First-principles data

1. hexagonal YAuSi (space group #186): PBE E_f -0.85 eV per atom
2. trigonal LiNb2Se4 (space group #164): r2SCAN E_f -1.12 eV per atom
3. cubic DyGa3 (space group #221): BEEF-vdW E_f -0.52 eV per atom
4. rhombohedral Pr3ZnPO4 (space group #166): r2SCAN E_f -2.83 eV per atom
5. Mo2As3 (space group C2/m): r2SCAN E_f -0.30 eV per atom
6. tetragonal LaRhSi (space group #129): r2SCAN+rVV10 E_f -1.00 eV per atom
7. trigonal Na2ZrN2 (space group #164): r2SCAN+rVV10 E_f -0.88 eV per atom
8. cubic Cs2NaHoCl6 (space group #225): r2SCAN+rVV10 E_f -2.54 eV per atom
9. hexagonal Sr6IrPt2 (space group #189): r2SCAN E_f -0.51 eV per atom
10. hexagonal PrYCo2I (space group #187): PBEsol E_f -0.59 eV per atom
11. V5Si3 (space group P63/mcm): r2SCAN E_f -0.56 eV per atom [measured: V5Si3 (tetragonal, I4/mcm): formation enthalpy -115 kcal/mol (298 K)]
12. monoclinic La2IrGe2 (space group #12): r2SCAN+rVV10 E_f -0.90 eV per atom
13. monoclinic Cd3Sc2O6 (space group #12): r2SCAN E_f -2.34 eV per atom
14. monoclinic CdI (space group #12): r2SCAN+rVV10 E_f -0.47 eV per atom
15. La3Ac2Ni6Si6 (space group I4/mmm): r2SCAN+rVV10 E_f -0.70 eV per atom
16. monoclinic CaLaTa2N4 (space group #10): PBE E_f -1.19 eV per atom
17. rhombohedral GeClF3 (space group #160): r2SCAN+rVV10 E_f -2.18 eV per atom
18. tetragonal Th3Ni2B2C3 (space group #139): r2SCAN E_f -0.54 eV per atom
19. monoclinic Na9(N3)Cl8 (space group #12): r2SCAN E_f -1.68 eV per atom
20. monoclinic CsSb2F7 (space group #15): r2SCAN E_f -2.66 eV per atom
21. hexagonal Y2O2S: HSE06 E_f -3.38 eV per atom
22. rhombohedral CdGa2Se2S2 (space group #166): HSE06+D3 E_f -0.73 eV per atom
23. monoclinic Mg4Ni3Si4 (space group #6): r2SCAN E_f -0.29 eV per atom
24. trigonal Eu2H2S (space group #164): r2SCAN E_f -1.37 eV per atom
25. hexagonal Pr2Ni2I (space group #194): r2SCAN E_f -0.72 eV per atom
26. tetragonal HfMoO2(PO4)2 (space group #85): r2SCAN E_f -2.59 eV per atom
27. cubic ErYIr2 (space group #225): r2SCAN E_f -0.93 eV per atom
28. orthorhombic Cu2ZnSiS4 (space group #62): r2SCAN E_f -0.65 eV per atom
29. hexagonal K2ZrO3 (space group #193): r2SCAN E_f -2.69 eV per atom
30. CsPt2Sb2 (space group I4/mmm): r2SCAN+rVV10 E_f -0.47 eV per atom
31. monoclinic TiNbMoB6 (space group #8): r2SCAN E_f -0.73 eV per atom
32. monoclinic Ca2(PO4)I (space group #14): r2SCAN E_f -2.91 eV per atom